Calculated properties

According to HSE06 on r2SCAN+rVV10 geometries, wurtzite AlN co-doped with Ca (25% of cation sites) and Hf (25% of cation sites) (no applied stress, one quasirandom Al<sub>24</sub>Ca<sub>12</sub>Hf<sub>12</sub>N<sub>48</sub> supercell, lowest-energy route found for polarity inversion of 48 f.u., path unconstrained) (remark: not checked against measurements) has a switching barrier E<sub>b</sub> of 32.3 meV per formula unit. According to HSE06-D3(BJ)//r2SCAN+rVV10, the reaction Si2H6(g) → SiH3* + SiH3* (dissociative adsorption) at the two atoms of one dimer (bare Si and bare Si) on H-precovered Si(001)-(2×1), reaction site excepted, with one C atom as the nearest non-bonded top-layer neighbour of like type (2.36 nm² surface cell) (remark: r2SCAN+rVV10 missed its lab check on barriers) has an E<sub>a</sub> from the adsorbed state of 0.37 eV, a transition-state energy relative to the separated reactants of -0.23 eV, an E<sub>a</sub>,rev of 2.59 eV and a ΔE‡_overall, largest rise from any state to a subsequent one of 0.37 eV. At the optB88-vdW//rev-vdW-DF2 level, the reaction Ni(EtCp)2* → Ni(EtCp)* + (EtCp)* on Si-terminated NiSi2(111) (remark: this method puts whole depositions too far uphill) shows a ΔE<sub>rxn</sub> (species adsorbed separately) of -1.85 eV. At the RPBE//rev-vdW-DF2 level, the reaction SiCl* + H* → HCl* + Si* on Si-terminated tetragonal MoSi2(112) precovered with 7.3 Si per nm² (surface cell area 1.24 nm²) (remark: the surface itself rearranges; the layer rearranges into a lower form than its reference; the barrier may be too high, as the path starts above the reactants' lowest state; the search may have missed a lower arrangement of the layer) shows an E<sub>a</sub> relative to separately adsorbed reactants of 1.93 eV and an E<sub>a</sub> of the reverse step, with the products adsorbed apart as the reference of 0.37 eV. According to r2SCAN on HSE06 geometries, the Ta interstitial (Ta<sub>i</sub>) in diamond cubic Si (space group Fd-3m) (q = +2, S = 3/2, approximately T<sub>d</sub> symmetry) (remark: sensitive to the k-mesh) has a summed spin population Σρ(Si) of 2.05 electrons and a summed spin population Σρ(Ta) of 0.95 electrons. At the rev-vdW-DF2//r2SCAN+rVV10 level, the reaction EtSH → SEt* + H* (by S-H scission; EtSH = ethanethiol) on amorphous Al2O3 with 7.2 OH per nm² (1.11 nm² cell) (remark: r2SCAN+rVV10 missed its lab check on barriers; one patch of a glass that a learned potential made; the slab has a lower form) shows an activation barrier relative to the adsorbed state of 0.64 eV and a transition-state energy relative to the separated reactants of -0.13 eV. According to PBEsol on HSE06 geometries, N on O's site next to Si on Hf's site in monoclinic HfO2 (space group P21/c) (charge +2, spin 1/2, on the O site with 3 Hf at a mean 2.08 Å, about C1 symmetry, nucleus: O with 1 Si at 1.71 Å and 2 Hf at 2.15 to 2.19 Å, 2.38 Å from the atom with the most spin) has an isotropic hyperfine parameter a for ¹⁷O of -22.6 MHz, an anisotropic part b of the ¹⁷O hyperfine interaction (A∥ = a<sub>iso</sub> + 2b) of -7.77 MHz, an eQV_zz/h at the ¹⁷O nucleus of -3.49 MHz and a Voronoi spin population of the atom of 0.049 electrons. According to r2SCAN, a vacancy of Si next to interstitial H in zinc-blende SiGe (space group F-43m) (an ordered alloy, charge +1) (remark: leaves out electrons in basins with no nucleus) has a Bader charge of one Ge atom 2.0 Å from the defect center of -0.03 e, a ⟨q<sub>Bader</sub>⟩ over 3 Ge atoms at 2.5 Å from the defect centre of -0.24 e, a ⟨q<sub>Bader</sub>⟩ over 3 Si atoms at 3.6 Å from the defect centre of 0.37 e, a ⟨q<sub>Bader</sub>⟩ over 6 Si atoms at 3.9 Å from the defect centre of 0.33 e and a ⟨q<sub>Bader</sub>⟩ over 2 Si atoms at 4.4 Å from the defect centre of 0.36 e. At the ωB97M(2)//PBE0-D3(BJ) level, the gas-phase reaction BMe2(OiPr) → BMe2(OH) + propene (remark: not checked against measurements) shows a ΔH(298 K) of reaction of 64.8 kJ/mol. At the ωB97M-V/SMD//B3LYP-D4 level, the sixth transition state in the aqueous cleavage of the Si-N bond of Si(NH2)3-NHSiH3 (a cluster model of silicon nitride) by HF with HCl (3 further explicit waters, etchant at 1 mol/L, its parts already together, associative path; at this point: Si-N breaks) shows a Si-N Wiberg bond order (bond to the leaving group) of 0.13, an IAO charge on the central Si atom of 1.81 e and a net atomic charge of the leaving N from IAO population analysis of -1.00 e. At the scalar-relativistic Hartree-Fock level, an isolated neutral He–Y atom pair (lowest electronic state found, relative to the separated-atom limit) (remark: not checked against measurements) shows an interatomic potential energy U(r) at r = 0.3 Å of 707.9 eV, an interatomic potential energy U(r) at r = 0.35 Å of 513.6 eV, an interatomic potential energy U(r) at r = 0.4 Å of 380.0 eV, an interatomic potential energy U(r) at r = 0.45 Å of 283.8 eV, an interatomic potential energy U(r) at r = 0.5 Å of 213.9 eV and an interatomic potential energy U(r) at r = 0.6 Å of 126.1 eV. According to r2SCAN, a freestanding 3.04 nm (100) film of Cu (space group Fm-3m) (17-layer slab at 300 K, current in the [011] direction) (remark: not checked against measurements) has a width-normalized ballistic conductance of 45.5 G₀/nm, an area-normalized ballistic conductance of 1.16 ×10¹⁵ S/m², a specific ballistic conductance (G/A) divided by its bulk value of 0.988 and a σ/σ<sub>bulk</sub> in the constant relaxation time approximation with τ = τ<sub>bulk</sub> of 0.936. At the HSE06 level, Hg on the Ga site (Hg<sub>Ga</sub>) in α-GaN (lowest-energy configuration for each charge state) (remark: not checked against measurements) shows a lowest principal value of the defect elastic dipole, q = +1, Fermi energy at the valence-band maximum (expansion positive) of 9.7 eV, a median eigenvalue of P<sub>ij</sub> for q = +1 and E<sub>F</sub> = E<sub>v</sub> (positive = lattice expansion) of 11.3 eV and a highest elastic dipole principal value for the defect with charge +1, Fermi level at the top of the valence band (expansion positive) of 18.5 eV. At the HISS level, Cl on O's site in amorphous In-Ga-Zn oxide (In:Ga:Zn = 3:1:1) (at an O site originally bonded to Zn at 2.00 Å, Zn at 2.06 Å, In at 2.12 Å, In at 2.21 Å) (remark: a learned potential made the glass; not checked against measurements; one site in one model) shows a reaction energy for filling the oxygen vacancy with ½Cl<sub>2</sub> (charge state 0 → +1, Fermi level at the CBM, negative if favorable) of -2.49 eV and a reaction energy for filling the oxygen vacancy with ½Cl<sub>2</sub> (charge state +2 → +1, Fermi level at the CBM, negative if favorable) of -2.67 eV. According to PBEsol (partly with r2SCAN force constants) + T-matrix, Ni on the Ga site (Ni<sub>Ga</sub>) in zinc blende GaAs (q = -1, spin state 2S = 2) (remark: not checked against measurements; the defect's scattering is probably a little low; a weak resonance can come from the cell's size; leaves out scattering by the defect's spin or reorientation; from a small supercell, whose images affect the defect strongly; sensitive to a small gap between the defect's levels) has a resonance frequency for phonon scattering of 1.1 THz. According to rev-vdW-DF2, CCO* dissociation to C2* + O* at the (10-11) surface of ruthenium has a d<sub>TS</sub>(C-O), breaking bond of 1.85 Å, an imaginary frequency of the transition state (magnitude, rigid slab) of 494 cm-1, a q<sub>Bader</sub>(ads) at the TS of -1.36 e and a zero-point energy correction to the forward activation energy of -0.09 eV. According to HSE06, In hopping between interstitial positions in ordered Hf<sub>0.5</sub>Zr<sub>0.5</sub>O<sub>2</sub> (space group Pc) (an ordered alloy, path: the lowest for long-range travel along one line, charge +3) (remark: depends on the cell's size; not checked against measurements) has a diffusion energy barrier of 2.32 eV. At the CCSD(T)//ωB97X-D3(BJ) level, the gas-phase dissociative electron attachment e⁻ + Ru(C4H6) → Ru⁻ + 1,3-C4H6 (ligand: butadiene) (remark: not checked against measurements; some of this molecule's thresholds have a large triples correction; an atom's spin-orbit lowering may be too small) shows a reaction threshold energy from thermochemistry at 0 K of 1.44 eV. According to rev-vdW-DF2//PBE0-D3(BJ), the gas-phase reaction Al(CH3CH(CH2)CH3)2(CH2CHCH2) → AlH(CH3CH(CH2)CH3)(CH2CHCH2) + CH3C(CH2)CH3 (remark: the same calculation in ωB97M-V missed its lab check) has an enthalpy change for the reaction at 298 K of 89.2 kJ/mol. At the PBEsol level, Si-doped wurtzite Al<sub>0.75</sub>Sc<sub>0.25</sub>N with Si on 6.25% of cation sites and charge-compensating vacancies on 2.08% of cation sites ((0001) film, ε<sub>xx</sub> = ε<sub>yy</sub> = +3%, single SQS cell (Al<sub>32</sub>Sc<sub>12</sub>Si<sub>3</sub>N<sub>48</sub>)) (remark: the same calculation in r2SCAN+rVV10 missed its lab check; functionals disagree widely) shows a thickness coupling coefficient kt² of 48.7 %. According to ωB97X-D3(BJ), the pre-reaction complex of the gas-phase ligand exchange HfI<sub>4</sub> + SiH<sub>3</sub>N(CH<sub>3</sub>)<sub>2</sub> → Hf(N(CH<sub>3</sub>)<sub>2</sub>)I3 + SiH<sub>3</sub>I (spin singlet) has a Si-I bond distance (bond that forms during the reaction) of 3.49 Å and a Mayer bond order (MBO) of the Si–I bond created during the reaction of 0.05. According to scalar-relativistic Hartree-Fock, an isolated neutral Br–Ir atom pair (lowest-lying state found, classical elastic scattering, repulsive part of the interaction, vs. relative kinetic energy) (remark: not checked against measurements) has a momentum-transfer cross section at 100 eV of 4.90 Å², a momentum-transfer cross section at 300 eV of 3.21 Å², a momentum-transfer cross section at 1000 eV of 1.82 Å² and a momentum-transfer cross section at 3000 eV of 1.01 Å². According to LC-ωPBE-D3(BJ)/SMD//B3LYP-D4, the reaction NH<sub>3</sub> + SiF(NH<sub>2</sub>)<sub>2</sub>(NHSiH<sub>3</sub>) → SiH<sub>3</sub>(NH<sub>2</sub>) + SiF(NH<sub>2</sub>)<sub>3</sub> in aqueous solution (pure water as a continuum only, non-dissociated solutes at 1 mol/L) (remark: checked against only a few measurements) has a ΔG of reaction (25 °C) of 8.8 kJ/mol. At the RPBE on rescaled PBEsol geometries level, the [11-2]-oriented open step edge on the (111) face of Ir (space group Fm-3m) (single-layer height, without reconstruction) (remark: not checked against measurements; not resolved from the numerical error) shows an inverse-square step repulsion constant A (A/w² contribution to the step energy per length at separation w) of 499 meV Å. At the rev-vdW-DF2 level, Rh(CH3NC(CH2)NCH3) adsorbed on Si-terminated MnP-type RhSi(011) (axes b < a < c) shows a smallest bond length between Rh of the adsorbate and Si of the surface of 2.24 Å, a shortest Rh_ads–Rh_surf distance of 2.70 Å, a smallest bond length between C of the adsorbate and Si of the surface of 1.98 Å, a smallest bond length between N of the adsorbate and Si of the surface of 1.79 Å, a d_C–C of the adsorbed species of 1.49 Å and a length of the longest C-N bond within the adsorbed species of 1.47 Å. According to ωB97X-D3(BJ), the gas-phase formation of Ir(SiH3)Cl2 and SiH3Cl from IrCl3 and Si2H6 by silylation has a length of the first reactant's iridium–chlorine bond undergoing reaction of 2.18 Å, a Mayer's bond order for the reacting iridium-chlorine bond in the first-listed reactant of 1.14, a Hirshfeld charge q_Ir in reactant 1 of 0.28 e, a Si–Si distance of the second reactant's reacting bond of 2.33 Å, a MBO of the reacting Si–Si bond in reactant 2 of 0.95 and a Hirshfeld partial charge on Si at the reaction site of the second reactant of 0.2 e. According to ωB97M-V//ωB97X-D3(BJ), the gas-phase dissociative electron attachment e⁻ + MoO2(OEt) → MoO2 + OEt⁻ (remark: not checked against measurements) has a reaction threshold energy from thermochemistry at 0 K of 2.84 eV. At the PBE0-D3(BJ) level, gaseous [Mo(NEtMe)4]2 shows an interatomic distance between the central molybdenum atom and the nitrogen atom of the ligand of 1.934 Å, an intrinsic atomic orbital charge on the central Mo of 1.10 e, a Bader charge of the central Mo atom of 1.89 e and a d(M···M), M = central atom of 6.967 Å. According to r2SCAN with semicore states, an O atom (bonded to 2 In and 1 Zn at 2.04 to 2.08 Å) in a-InZnO (In:Zn = 5:1) (defect-free, melt-quenched sample 2) (remark: such values missed their lab check; a learned potential made the glass) has a ¹⁷O C_Q of 2.70 MHz. At the scalar-relativistic r2SCAN level, an isolated pair of neutral H and Sc atoms (lowest electronic state found, classical scattering by the repulsive part of the potential, H striking Sc at rest, by laboratory energy) (remark: not checked against measurements) shows a nuclear stopping cross-section S<sub>n</sub>(E) at E = 102 eV of 3.56 eV Å², a nuclear stopping cross-section S<sub>n</sub>(E) at E = 307 eV of 4.66 eV Å², a nuclear stopping cross-section S<sub>n</sub>(E) at E = 1022 eV of 4.67 eV Å² and a nuclear stopping cross-section S<sub>n</sub>(E) at E = 3067 eV of 3.70 eV Å². According to r2SCAN+rVV10, an F atom (in F3Si; bonded to Si; one of 3 alike) of reacted SiF4 (split into F3Si (on Co) and F (on Si)) on CoSi<sub>2</sub>(111) without adsorbates, its outer trilayer consisting of one Co plane between two Si planes (at a coverage of 0.91/nm²) (remark: other products may be lower) has a F–Si bond length of 1.59 Å and a height above the topmost non-hydrogen atom of the adsorbate-free surface of 2.6 Å. At the r2SCAN level, Si on the Sn site (Si<sub>Sn</sub>) in rutile SnO<sub>2</sub> (defect charge of 0) (remark: such values missed their lab check, which had only other elements) shows an initial-state Sn 3d core-level shift (CLS) in binding energy vs. pristine bulk, mean over 2 atoms 3.1 Å from the defect centre of 0.16 eV and an initial-state Sn 3d core-level shift (CLS) in binding energy vs. pristine bulk, mean over 4 atoms 3.6 Å from the defect centre of 0.04 eV.